When As substituting for Si in IrPtSi [F-43m] (1 in 8) is calculated with PET-MAD-S 1.6 (machine-learned potential), the substitution energy is 1.84 eV.
When a Sc_Y center (next to 1 As, 2 P and 3 Te) in Y₈AsP₃Te₄ [R-3m, #166] (on 1 of 16 sublattice sites) is calculated with GGA-PBEsol, the substitution energy is 0.48 eV.
We ran r2SCAN+SOC on a Ge_Sn center (site 2 of 2) in ordered Sn₀.₂₅Si₀.₇₅ [P3m1, #156] (on 1 of 8 sublattice sites) and found that its substitution energy is -0.43 eV.
We ran r2SCAN+D4 on a Ga_Al center (site 2 of 3) in ordered In₀.₄Al₀.₆P [Cm, #8] (on 1 of 9 sublattice sites) (remark: doubtful: it includes the strain energy of another functional's geometry) and found that its substitution energy is 0.49 eV.
We ran MS-PBEl on a Hf_Ti center (site 2 of 2) in Al₄Ti₃C₆ [R-3m, #166] (on 1 of 12 sublattice sites) (remark: doubtful: it includes the strain energy of another functional's geometry) and found that its substitution energy is -0.34 eV.
We ran GGA-PBEsol on a Pt_Al center in B2 PdAl [Pm-3m, #221] (on 1 of 16 sublattice sites) (remark: doubtful) and found that its substitution energy is 0.57 eV.
We ran HSE on a Br_Se center in BaAg₂SiSe₂Te₂ [Fmm2, #42] (on 1 of 8 sublattice sites) (remark: doubtful) and found that its substitution energy is 1.14 eV.
When a Fe_Pt center in L12 PtNi₃ [Pm-3m, #221] (on 1 of 8 sublattice sites) is calculated with GGA-PBEsol, the substitution energy is 0.09 eV.
We ran r2SCAN+rVV10 on a vanadium atom occupying a Mn lattice site (site 3 of 3) in La₂Mn₃RhP₄ [P-4m2, #115] (on 1 of 9 sublattice sites) (remark: doubtful: a missing or small moment may come from starting with too little spin, or none) and found that its substitution energy is -0.48 eV.
When Sb substituting for Ta in Ta2AlC MAX phase [P63/mmc] (1 in 16) is calculated with GGA-PBEsol, the substitution energy is 4.98 eV.
When a Lu_Sr center in Sr₂SnO₄ (distrontium stannate) [P4₂/ncm, #138] (on 1 of 8 sublattice sites) is calculated with HSE (remark: doubtful: it includes the strain energy of another functional's geometry), the substitution energy is 0.46 eV.
When a Hg_In center (next to 1 As and 3 P) in In₂GaP₂As [Cm, #8] (on 1 of 12 sublattice sites) is calculated with r2SCAN+rVV10 (remark: doubtful: it includes the strain energy of another functional's geometry), the substitution energy is 1.64 eV.
We ran GGA-PBEsol on an Ir_V center in a sheet of PdV₂Te₆ (on 1 of 6 sublattice sites) (remark: doubtful) and found that its substitution energy is 0.38 eV.
When O substituting for N (next to 1 Nb, 3 Ta and 2 V) in Ta2NbVN4 [Pmm2] (1 in 16) is calculated with GGA-PBEsol, the substitution energy is -0.95 eV.
We ran r²SCAN on an As_Ge center (site 5 of 8) in ordered Sn₀.₁₈₇₅Si₀.₃₁₂₅Ge₀.₅ [R3m, #160] (on 1 of 24 sublattice sites) and found that its substitution energy is 0.61 eV.
When a W_Ti center (site 1 of 2) in D024 TiPt₃ [P6₃/mmc, #194] (on 1 of 8 sublattice sites) is calculated with MS-PBEl (remark: doubtful: it includes the strain energy of another functional's geometry), the substitution energy is 2.92 eV.
We ran r²SCAN on a Mn_Fe center in RbFeS₂ [Immm, #71] (on 1 of 8 sublattice sites) and found that its substitution energy is -0.34 eV.
When Cd substituting for Cu in Sc4AgCu [P4/mmm] (1 in 4) is calculated with GGA-PBEsol, the substitution energy is 0.13 eV.
When a Cd_Ag center in SrScAgTe₃ [P2₁/m, #11] (on 1 of 4 sublattice sites) is calculated with GGA-PBEsol, the substitution energy is 0.49 eV.
We ran r²SCAN on a Ge_P center (next to 4 Al) in ordered Ga₀.₅Al₂.₅N₂P [P3m1, #156] (on 1 of 8 sublattice sites) (remark: doubtful) and found that its substitution energy is 2.02 eV.
When an Al_Zn center (site 1 of 2) in β-zinc diphosphide [P2₁/c, #14] (on 1 of 8 sublattice sites) is calculated with LDA, the substitution energy is 0.21 eV.
When a Na_In center in rock-salt indium(II) selenide [Fm-3m, #225] (on 1 of 16 sublattice sites) is calculated with PET-OMAD-S (machine-learned potential), the substitution energy is -1.26 eV.
When an In_Sc center (14-fold site) in Sc₃Se [Pnma, #62] (on 1 of 24 sublattice sites) is calculated with HSE, the substitution energy is 0.12 eV.
We ran r2SCAN+D3(BJ) on a Cl_F center (site 4 of 6) in MgBi₂F₁₂ [P-1, #2] (on 1 of 24 sublattice sites) and found that its substitution energy is 2.36 eV.